Computed values

Compound	Space group	System	Method	Substitution energy E_sub [eV]
α-quartz GeO2	P3121	Li substituting for Ge, 1 in 9	HSE06 hybrid DFT	7.07